DFT results

Pd3B (C2/m, No. 12), (1 0 -1) surface / r²SCAN / work function: 4.88 eV
ZnIn2SnP4 (I-4, No. 82), temperature: 300 / r2SCAN+rVV10 / lattice thermal conductivity in its best direction at 300 K by the Boltzmann equation in r2SCAN: 41.77 W/(m K) / mean lattice thermal conductivity with one isotope of each element at 300 K by the Boltzmann equation in r2SCAN: 43.21 W/(m K) / share of the heat-carrying phonons' scattering that is by four-phonon collisions at 300 K by the Boltzmann equation in r2SCAN: 20.9 % / free path beyond which half of the heat is carried at 300 K by the Boltzmann equation in r2SCAN: 535.6 nm / lattice thermal conductivity along a at 300 K by the Boltzmann equation in r2SCAN: 41.77 W/(m K) / lattice thermal conductivity along b at 300 K by the Boltzmann equation in r2SCAN: 41.77 W/(m K)
Ba2CrNbO6 (R-3m, No. 166), temperature: 300 / r²SCAN / share of the heat-carrying phonons' scattering that is by four-phonon collisions at 300 K by the Boltzmann equation in r2SCAN: 9.8 % / free path beyond which half of the heat is carried at 300 K by the Boltzmann equation in r2SCAN: 24.8 nm
tetradymite-type Hf2PTe2 / r²SCAN / bulk modulus: 33 GPa
Ba3Bi2NbO9 (C2/m), (312) surface / r2SCAN+rVV10 / surface energy: 0.85 J/m2
AlTa3O9 (Pmc2_1, No. 26) / HSE06, with a core hole / range of the O 1s binding energies over the sites in HSE06: 1.70 eV
CdSnSbP (Cc, No. 9) / r2SCAN+rVV10 / volume: 29.4 Å³/atom
CsBSe3 (P21/c) / an optimally tuned hybrid (PBE-based, with a spin-orbit correction) / calculated excess of the least direct gap over the band gap, by the optimally tuned hybrid: 0.11 eV